Compound  Space group  Method  Result
rhombohedral radium niobium oxide RaNbO3  R-3m, no. 166  DFT (r2SCAN)  density ρ 8.14 g/cc; energy above the convex hull of competing phases 39 meV/atom; cohesive energy 6.26 eV/atom; Fermi-level density of states 0.22 per eV per atom
KNbTeS  P63mc  hybrid DFT (HSE06)  calculated band gap E_g 1.1 eV
Pd2HfTe2  I-42d  r2SCAN+rVV10  volume 24 A^3/atom
orthorhombic BaPb intermetallic  Cmcm, no. 63  linear response in PBEsol  electron-phonon coupling parameter λ_el-ph 0.22
monoclinic lithium zirconium sulfide Li6Zr4S11  C2/m, no. 12  DFT (r2SCAN)  volume 19 A^3/atom
rhombohedral rubidium gold antimonide Rb3Au3Sb2  R-3m, no. 166  hybrid DFT (HSE06)  calculated minimum vertical gap between the valence and conduction bands 1.70 eV
tetragonal calcium beryllium germanide CaBeGe  P4/nmm, no. 129  r2SCAN+rVV10  volume 18 A^3/atom
tetragonal BaMgIn3 intermetallic  I-4m2, no. 119  DFT (PBEsol)  volume 29 A^3/atom
cubic CaY3Pd4 intermetallic  Im-3m, no. 229  DFT (PBEsol)  E_f -0.8 eV/atom
orthorhombic strontium tin nitride Sr2SnN  Cmcm, no. 63  r2SCAN, from the Fermi surface  mean intraband plasma frequency 3.61 eV
2H-LiNbS2  -  an independent-particle absorption spectrum (r2SCAN+D3, shifted to HSE06's gap)  independent-particle electronic dielectric constant 11.17; polarization-dependent absorption edge shift 0.25 eV; calculated energy of the absorption threshold above the fundamental gap 0.88 eV
rhombohedral lithium rhodium hydride LiRhH2  R-3m, no. 166  DFT (r2SCAN)  electrical resistivity due to phonon scattering at 300 K in the direction of highest conductivity, calculated with r²SCAN 11.79 micro-ohm cm
tetragonal PbLaO2Cl  I4mm, no. 107  r2SCAN+rVV10  density ρ 6.78 g/cc; energy above the convex hull of competing phases 35 meV/atom; cohesive energy 5.49 eV/atom
Na2LiF3  C2/m  DFT (PBEsol)  volume 11 A^3/atom
tetragonal zirconium zinc germanide ZrZnGe  I4/mmm, no. 139  r2SCAN, from the Fermi surface  mean intraband plasma frequency 4.13 eV
tetragonal hafnium telluride HfTe  P4/nmm, no. 129  r2SCAN+D4  net magnetization 0.0 Bohr magnetons per atom